crystal; symmetry; method; result
orthorhombic LaCrCl₃F₃; #42; HSE06; mean nearest-neighbor distance dNN(Cl) 2.337 Å
monoclinic Rb₃RhCl₅F; #8; HSE06; "mean nearest-neighbor distance dNN(Cl) 2.348 Å; mean nearest-neighbor distance dNN(F) 2.012 Å"